Computed values

| compound | system | method | remark | result |
|---|---|---|---|---|
| the aqueous oxidation of the Ge-Ge bond of Ge(GeH3)(OH)2-GeH3 (a cluster model of germanium) by peracetic acid with HF | 3 further explicit waters, etchant at 1 mol/L, its parts already together, multistep oxidation | ωB97M-V/C-PCM//B3LYP-D4 | this method missed its lab check; B3LYP-D4 and ωB97M-V disagree, so the saddle may be misplaced; probably too high, as this functional overestimates saddles with a long O-O bond; ωB97M-V's barriers for Ge and SiGe are far above those from measured etch rates | Gibbs free energy barrier at 25 °C (largest rise from the reactants or any preceding minimum) 93.8 kJ/mol; log10 of the pseudo-first-order Eyring rate constant per bond in s⁻¹ at 25 °C and 1 mol/L preassociated etchant -3.6 |
| Zn(OH)(H₂O)₂-OIn(OH)₂(H₂O) + OH⁻ reaction in water (Zn-O cleavage, cluster model of In, Ga, Zn or Sn oxide, e.g. IGZO, ITO) | 3 extra explicit H2O, [etchant] = 1 M, hydrolysis pathway | ωB97M-V/C-PCM//B3LYP-D4 | this method missed its lab check; the metal has fewer neighbors than in many solids, so may react far more easily than its film; the metal may hold too few waters; ωB97M-V's barriers on metals are below measured ones; forms with a further bridge, which can be much lower, were left out | Gibbs free energy barrier at 25 °C (largest rise from the reactants or any preceding minimum) 55.1 kJ/mol; log₁₀(k_TST/s⁻¹) per bond (25 °C, [etchant] = 1 M) 3.1 |
| Y–O bond cleavage in YCl₂(H₂O)-OY(OH)₂(H₂O) (a cluster model of Y₂O₃) by HCl in aqueous solution | 3 additional explicit water molecules, 1 M pre-associated etchant, alternative to the lowest pathway found, incoming group binds to the metal first | LC-ωPBE-D3(BJ)/SMD//B3LYP-D4 | this method missed its lab check; the metal has fewer neighbors than in many solids, so may react far more easily than its film; the metal may hold too few waters; ωB97M-V's barriers on metals are below measured ones; forms with a further bridge, which can be much lower, were left out | Gibbs free energy barrier at 25 °C (largest rise from the reactants or any preceding minimum) 64.2 kJ/mol |
| Si(OH)-NH + HF reaction (aq, Si–N cleavage, corner site of the Si₄(NH)₆ cage model of silicon nitride, other corners bearing H) | 3 added explicit waters, c(etchant) = 1 mol/L, associative path instead of the lowest path located | LC-ωPBE-D3(BJ)/SMD//B3LYP-D4 | this method missed its lab check; ωB97M-V's Si-N barriers are far below those from measured etch rates | Gibbs free energy barrier at 25 °C (largest rise from the reactants or any preceding minimum) 56.6 kJ/mol |
| aqueous cleavage of the Si-O bond of Si(CH2NH2)(OH)2-OSiH3 (a cluster model of a low-k film or a silane's monolayer) by water (helped by H3PO4) | 3 added explicit waters, c(etchant) = 1 mol/L, associative path instead of the lowest path located | ωB97M-V/C-PCM//B3LYP-D4 | this method missed its lab check | Gibbs free energy barrier at 25 °C (largest rise from the reactants or any preceding minimum) 59.5 kJ/mol |
| aqueous-phase Si–N bond breaking by HCl in silicon nitride modeled by the Si(NHSiH₃)₂F-NHSiH₃ cluster | 3 extra explicit H2O, [preassociated etchant] = 1 M, associative alternative to the lowest-energy path found | LC-ωPBE-D3(BJ)/SMD//B3LYP-D4 | this method missed its lab check; ωB97M-V's Si-N barriers are far below those from measured etch rates | Gibbs free energy barrier at 25 °C (largest rise from the reactants or any preceding minimum) 54.6 kJ/mol |
| In–O bond cleavage in InF₂(H₂O)-OIn(OH)₂(H₂O) (a cluster model of In₂O₃) by HCl in aqueous solution | explicit solvation by 3 extra waters, 1 molar etchant in preassociated form, bond from metal to entering group formed first | PBE0-D3(BJ)/SMD//B3LYP-D4 | this method missed its lab check; the metal has fewer neighbors than in many solids, so may react far more easily than its film; the metal may hold too few waters; ωB97M-V's barriers on metals are below measured ones; forms with a further bridge, which can be much lower, were left out | Gibbs free energy barrier at 25 °C (largest rise from the reactants or any preceding minimum) 43.2 kJ/mol; log10 of the pseudo-first-order Eyring rate constant per bond in s⁻¹ at 25 °C and 1 mol/L preassociated etchant 5.2 |
| breaking of the Si-C bond in a cluster model of SiC or SiCO, SiF₃-CH₂SiH₃, by H2O in the aqueous phase | alt. to lowest path found, associative mechanism, pure H₂O, 3 additional explicit H₂O | r2SCAN-D4/SMD//B3LYP-D4 | this method missed its lab check | Gibbs free energy barrier at 25 °C (largest rise from the reactants or any preceding minimum) 133.7 kJ/mol |
| aqueous cleavage of the Si-O bond of Si(CH3)3-OSi(OH)3 (a cluster model of a silylated oxide or low-k film) by water (helped by H2SO4) | reactants plus 3 explicit H2O, preformed etchant complex conc. 1 M, direct non-adduct route | ωB97M-V/C-PCM//B3LYP-D4 | this method missed its lab check | Gibbs free energy barrier at 25 °C (largest rise from the reactants or any preceding minimum) 78.1 kJ/mol; log10 of the pseudo-first-order Eyring rate constant per bond in s⁻¹ at 25 °C and 1 mol/L preassociated etchant -0.9 |
| F⁻-induced Si–Ge bond scission in the SiGe model cluster Si(SiH₃)₂(OH)-GeH₃ in water | 3 added explicit waters, c(etchant) = 1 mol/L, along the associative path | PBE0-D3(BJ)/SMD//B3LYP-D4 | this method missed its lab check; rough, as its top isn't a saddle; a lower path may exist; ωB97M-V's barriers for Ge and SiGe are far above those from measured etch rates | Gibbs free energy barrier at 25 °C (largest rise from the reactants or any preceding minimum) 70.6 kJ/mol; log₁₀(k_TST/s⁻¹) per bond (25 °C, [etchant] = 1 M) 0.4 |
| aqueous-phase germanium–silicon bond oxidation of Ge(OSiH₃)(SiH₃)₂-SiH₃ (a model cluster for SiGe covered by its native oxide) with peracetic acid as the oxidizer | explicit solvation by 3 further H2O, 1 mol/L etchant, a pathway other than the lowest identified, oxidation proceeding in one step | r2SCAN-D4/SMD//B3LYP-D4 | this method missed its lab check; ωB97M-V's barriers for Ge and SiGe are far above those from measured etch rates | Gibbs free energy barrier at 25 °C (largest rise from the reactants or any preceding minimum) 53.5 kJ/mol |
| cleavage of the Si–Si bond in the Si cluster model SiH(SiH₃)(OH)-SiH₃ by aqueous HF₂⁻ | 3 added explicit waters, c(etchant) = 1 mol/L, associative path instead of the lowest path located | DLPNO-CCSD(T)/CBS//B3LYP-D4 plus ωB97M-V/SMD solvation | this method missed its lab check | Gibbs free energy barrier at 25 °C (largest rise from the reactants or any preceding minimum) 74.9 kJ/mol |
| Si(OH)₃-NH₂ + H2O reaction in aqueous solution (H₂PO₄⁻-assisted Si–N cleavage, silicon nitride cluster model) | 3 added explicit waters, c(etchant) = 1 mol/L, associative path instead of the lowest path located | r2SCAN-D4/SMD//B3LYP-D4 | this method missed its lab check; ωB97M-V's Si-N barriers are far below those from measured etch rates | Gibbs free energy barrier at 25 °C (largest rise from the reactants or any preceding minimum) 52.5 kJ/mol |
| Ga–N bond cleavage in Ga(OH)₂(H₂O)-NH₂ (a cluster model of GaN) by HF in aqueous solution | 3 added explicit waters, c(etchant) = 1 mol/L, via initial addition of the new group to the metal | ωB97M-V/SMD//B3LYP-D4 | this method missed its lab check; the metal has fewer neighbors than in many solids, so may react far more easily than its film; the metal may hold too few waters; ωB97M-V's barriers on metals are below measured ones | Gibbs free energy barrier at 25 °C (largest rise from the reactants or any preceding minimum) 41.3 kJ/mol; log₁₀(k_TST/s⁻¹) per bond (25 °C, [etchant] = 1 M) 5.5 |
| the aqueous cleavage of the B-O bond of BF2-OSi(OH)3 (a cluster model of borosilicate glass) by OH⁻ | 3 further explicit waters, etchant at 1 mol/L, an alternative to the lowest path found, associative path | ωB97M-V/SMD//B3LYP-D4 | this method missed its lab check; rough, as a constrained structure stands in for a saddle | Gibbs free energy barrier at 25 °C (largest rise from the reactants or any preceding minimum) 98.5 kJ/mol |
| aqueous-phase oxidation of SiH(SiH₃)₂-SiH₃ (a model cluster for silicon) by ClO⁻ at the Si-Si bond | explicit solvation by 3 extra H2O, etchant conc. 1 M, nonconcerted oxidation, alternate mechanism to the lowest found | PBE0-D3(BJ)/SMD//B3LYP-D4 | this method missed its lab check; the vibrations don't confirm a saddle | Gibbs free energy barrier at 25 °C (largest rise from the reactants or any preceding minimum) 50.3 kJ/mol |
| cleavage of the Si–C bond in Si(CH₃)₃-CH₃, a molecular model of low-k organosilicate glass, by the OH⁻ ion in water | microsolvated by 3 additional H2O, c(etchant) = 1 mol/L, direct path without an adduct | r2SCAN-D4/SMD//B3LYP-D4 | this method missed its lab check; B3LYP-D4 and ωB97M-V disagree, so the saddle may be misplaced | Gibbs free energy barrier at 25 °C (largest rise from the reactants or any preceding minimum) 172.6 kJ/mol; log₁₀(k_TST/s⁻¹) per bond (25 °C, [etchant] = 1 M) -17.5 |
| aqueous-phase Si–N bond breaking by H₃PO₄ in silicon nitride modeled by the Si(OH)₃-NH₂ cluster | 2 added explicit waters, c(etchant) = 1 mol/L, along the associative path | PBE0-D3(BJ)/SMD//B3LYP-D4 | this method missed its lab check; ωB97M-V's Si-N barriers are far below those from measured etch rates | Gibbs free energy barrier at 25 °C (largest rise from the reactants or any preceding minimum) 27.2 kJ/mol; log₁₀(k_TST/s⁻¹) per bond (25 °C, [etchant] = 1 M) 8.0 |
| aqueous Si(OH)₃-CH₂SiH₃ + H₃O⁺ acid hydrolysis reaction (Si–C cleavage, cluster model of SiC or SiCO) | no further explicit waters, etchant at 1 mol/L, direct path with no adduct | PBE0-D3(BJ)/SMD//B3LYP-D4 | this method missed its lab check; with so few waters the separated reactants lie too high, so the etchant seems too reactive | Gibbs free energy barrier at 25 °C (largest rise from the reactants or any preceding minimum) 120.1 kJ/mol; log₁₀(k_TST/s⁻¹) per bond (25 °C, [etchant] = 1 M) -8.3 |
| the aqueous oxidation of the Si-H bond of Si(SiH3)(PH2)(OH)-H (a cluster model of silicon with phosphorus) by HO2⁻ | 3 further explicit waters, etchant at 1 mol/L, multistep oxidation | r2SCAN-D4/SMD//B3LYP-D4 | this method missed its lab check | Gibbs free energy barrier at 25 °C (largest rise from the reactants or any preceding minimum) 28.8 kJ/mol; log₁₀(k_TST/s⁻¹) per bond (25 °C, [etchant] = 1 M) 7.7 |
| hydrolytic cleavage of the silicon–oxygen bond of the SiO₂ model compound SiF₃-OSiH₃ facilitated by aqueous NH₃ | 3 added explicit waters, c(etchant) = 1 mol/L, associative path instead of the lowest path located | PBE0-D3(BJ)/SMD//B3LYP-D4 | this method missed its lab check | Gibbs free energy barrier at 25 °C (largest rise from the reactants or any preceding minimum) 57.6 kJ/mol |
| aqueous cleavage of the Si-H bond of Si(OSiH3)3-H (a cluster model of silicon's native oxide) by water (helped by H3PO4) | 3 added explicit waters, c(etchant) = 1 mol/L, associative path instead of the lowest path located | LC-ωPBE-D3(BJ)/SMD//B3LYP-D4 | this method missed its lab check | Gibbs free energy barrier at 25 °C (largest rise from the reactants or any preceding minimum) 113.6 kJ/mol |
| aqueous cleavage of the Sn-O bond of Sn(OH)3-OZn(OH)(H2O)2 (a cluster model of an oxide of In, Ga, Zn or Sn, such as IGZO or ITO) by water | hydrolysis pathway, in pure water, 3 extra water molecules treated explicitly | PBE0-D3(BJ)/SMD//B3LYP-D4 | this method missed its lab check; the metal has fewer neighbors than in many solids, so may react far more easily than its film; the metal may hold too few waters; ωB97M-V's barriers on metals are below measured ones; forms with a further bridge, which can be much lower, were left out | Gibbs free energy barrier at 25 °C (largest rise from the reactants or any preceding minimum) 42.1 kJ/mol; log₁₀(k_TST/s⁻¹) per bond (pure H₂O, 25 °C) 5.4 |
| Sc–O bond cleavage in Sc(OH)₂(H₂O)-OSc(OH)₂(H₂O) (a cluster model of Sc₂O₃) by H₂O₂ in aqueous solution with the reagent's O–O bond left intact | 3 added explicit waters, c(etchant) = 1 mol/L, via initial addition of the new group to the metal | PBE0-D3(BJ)/SMD//B3LYP-D4 | this method missed its lab check; the metal has fewer neighbors than in many solids, so may react far more easily than its film; the metal may hold too few waters; ωB97M-V's barriers on metals are below measured ones; forms with a further bridge, which can be much lower, were left out | Gibbs free energy barrier at 25 °C (largest rise from the reactants or any preceding minimum) 35.6 kJ/mol; log₁₀(k_TST/s⁻¹) per bond (25 °C, [etchant] = 1 M) 6.5 |
| aqueous cleavage of the Si-Si bond of SiF-Si across the dimer of a nine-atom cage cut from Si(100) and capped with H (a cluster model of silicon) by HF | 3 added explicit waters, c(etchant) = 1 mol/L, along the associative path | PBE0-D3(BJ)/SMD//B3LYP-D4 | this method missed its lab check | Gibbs free energy barrier at 25 °C (largest rise from the reactants or any preceding minimum) 74.3 kJ/mol; log₁₀(k_TST/s⁻¹) per bond (25 °C, [etchant] = 1 M) -0.2 |
| aqueous cleavage of the Si-O bond of Si(CH3)3-OSi(OH)3 (a cluster model of a silylated oxide or low-k film) by NH3 | microsolvated by 3 additional H2O, c(etchant) = 1 mol/L, direct path without an adduct | ωB97M-V/SMD//B3LYP-D4 | this method missed its lab check | Gibbs free energy barrier at 25 °C (largest rise from the reactants or any preceding minimum) 108.9 kJ/mol; log₁₀(k_TST/s⁻¹) per bond (25 °C, [etchant] = 1 M) -6.3; log_10 of the per-bond second-order Eyring rate constant (M⁻¹ s⁻¹) at 25 °C in the dilute limit -6.3 |
| the aqueous cleavage of the Ge-Si bond of GeH3-SiH3 (a cluster model of SiGe) by OH⁻ | 3 further explicit waters, etchant at 1 mol/L, direct path with no adduct | DLPNO-CCSD(T)/CBS//B3LYP-D4 plus ωB97M-V/SMD solvation | this method missed its lab check; ωB97M-V's barriers for Ge and SiGe are far above those from measured etch rates | Gibbs free energy barrier at 25 °C (largest rise from the reactants or any preceding minimum) 123.3 kJ/mol; log₁₀(k_TST/s⁻¹) per bond (25 °C, [etchant] = 1 M) -8.8 |
| the aqueous oxidation of the Ge-Si bond of Ge(GeH3)2(OH)-SiH3 (a cluster model of SiGe) by peracetic acid | 3 further explicit waters, etchant at 1 mol/L, multistep oxidation | r2SCAN-D4/SMD//B3LYP-D4 | this method missed its lab check; the vibrations don't confirm a saddle; ωB97M-V's barriers for Ge and SiGe are far above those from measured etch rates | Gibbs free energy barrier at 25 °C (largest rise from the reactants or any preceding minimum) 68.7 kJ/mol; log₁₀(k_TST/s⁻¹) per bond (25 °C, [etchant] = 1 M) 0.8 |
| Si-H bond cleavage in Si(GeH₃)₂(SiH₃)-H (SiGe cluster model) by aqueous HF₂⁻ | 3 added explicit waters, c(etchant) = 1 mol/L, along the associative path | PBE0-D3(BJ)/SMD//B3LYP-D4 | this method missed its lab check | Gibbs free energy barrier at 25 °C (largest rise from the reactants or any preceding minimum) 91.1 kJ/mol; log₁₀(k_TST/s⁻¹) per bond (25 °C, [etchant] = 1 M) -3.2 |
| the aqueous cleavage of the Si-N bond of SiH3-NHSiH3 (a cluster model of hydrogen-rich nitride or polysilazane) by acid hydrolysis with H3O⁺ | 3 further explicit waters, etchant at 1 mol/L, associative path | ωB97M-V/C-PCM//B3LYP-D4 | this method missed its lab check; rough, as its top isn't a saddle; ωB97M-V's Si-N barriers are far below those from measured etch rates | Gibbs free energy barrier at 25 °C (largest rise from the reactants or any preceding minimum) 32.0 kJ/mol; log₁₀(k_TST/s⁻¹) per bond (25 °C, [etchant] = 1 M) 7.2 |
| the aqueous oxidation of the Si-Si bond of SiH-Si at a corner of a ten-atom cage cut from silicon and capped with H, as on a (111) face (a cluster model of silicon) by H2O2 | 3 further explicit waters, etchant at 1 mol/L, one-step oxidation | LC-ωPBE-D3(BJ)/SMD//B3LYP-D4 | this method missed its lab check | Gibbs free energy barrier at 25 °C (largest rise from the reactants or any preceding minimum) 139.3 kJ/mol; log₁₀(k_TST/s⁻¹) per bond (25 °C, [etchant] = 1 M) -11.6 |
| OH⁻-induced Si-Si cleavage of Si(OSiH₃)₃-SiH₃ in water (a cluster model of the Si side of the Si/native oxide interface) | 3 added explicit waters, c(etchant) = 1 mol/L, along the associative path | ωB97M-V/SMD//B3LYP-D4 | this method missed its lab check | Gibbs free energy barrier at 25 °C (largest rise from the reactants or any preceding minimum) 42.5 kJ/mol; log₁₀(k_TST/s⁻¹) per bond (25 °C, [etchant] = 1 M) 5.3; log_10 of the per-bond second-order Eyring rate constant (M⁻¹ s⁻¹) at 25 °C in the dilute limit 5.3 |